SevenNet-0 (machine-learned potential) predicts that ordered Sn$_{0.5}$Si$_{0.5}$O$_2$ (No. 113) has a volume per atom of 10.2 Å³/atom.

PBE gives Pd$_4$AsP$_3$Br$_4$ (No. 1) an average distance between As and its 4 nearest neighbours of 2.500 Å.

r2SCAN+D3(BJ) gives the (010) surface of monoclinic KO3Cl (P21/m) (11.2 Å film) an electron affinity χ of 1.27 eV.

PBEsol gives a (110)-cut slab of ZnSe (t ≈ 8 Å, outermost Se atoms replaced with Te) an E$_{vac}$ − E$_{VBM}$ of 5.04 eV.

r2SCAN predicts that a neutral La-on-Ga antisite (LaGa) (next to 6 La and 3 Mg) in MgLaGa (No. 157) (27 atoms per supercell, pure elements as reference) has an energy of formation of 3.27 eV.

PBEsol gives a substitutional Sn impurity at the Al site (SnAl) (site 5 of 5) in Ca$_2$CuAl$_7$ (No. 35) (1/21 substitution) a DOS near E$_F$ (about ±0.4 eV) of 0.281 states/eV per atom.

MACE-MPA-0 (machine-learned potential) predicts that the (10-11) surface of ilmenite-type NaNbO$_3$ (No. 148) (8.9 Å thick) has a surface energy per unit area of 0.61 J/m2.

optB88-vdW predicts that WMoTeS$_3$ (No. 156) has a volume per atom of 20.2 Å³/atom.

PBE predicts that a substitutional Ta impurity at the Hf site (TaHf) in monoclinic HfO$_2$ (25% Ta substitution) has a cell length a of 5.135 Å, a cell length b of 5.181 Å, a length of lattice vector c of 5.346 Å, a doped-site bond distance d$_{avg}$, averaged over the 7 nearest neighbours of 2.125 Å and a relative change in volume per atom of -1.516 %.

LDA predicts that a substitutional Te impurity at the Se site (TeSe) (next to 3 In) in In$_3$GaSe$_2$S$_2$ (No. 160) (1/8 substitution) (remark: doubtful: it includes the strain energy of another functional's geometry) has a substitutional energy of 0.66 eV.

PBE predicts that a neutral Sn vacancy (VSn) (site 3 of 3) in ordered Sn$_{0.375}$Si$_{0.125}$Ge$_{0.5}$ (No. 8) (32-atom supercell) (remark: doubtful) has a total spin moment m$_s$ of the cell of 0.283 μ_B and a largest atomic spin magnetic moment of 0.028 μ_B.

PBE predicts that the (11-20) surface of rhombohedral Al$_4$C$_3$ (8.3 Å thick) has an electron affinity χ of 3.70 eV.